Calculated properties

MnRuBr₅ (C2/m) | r2SCAN+U+rVV10 | magnetic moment 0.00 Bohr magnetons per atom
spinel CdCr2O4 (Fd-3m), double counting: following, kelvin: 600 | PBEsol+DMFT at 600 K, paramagnetic | E_g (DMFT, paramagnetic) 2.9 eV | largest long-lived local moment along one axis in paramagnetic DMFT 2.9 Bohr magnetons | largest single-axis instantaneous local moment from dynamical mean-field theory 3.07 Bohr magnetons
CsAuCl₄ (C2/c) | hybrid DFT (HSE06) | calculated minimum direct band gap 3.08 eV
Ba₂O(O₂) (P4/mmm) | hybrid DFT (HSE06) | calculated bandgap energy 2.36 eV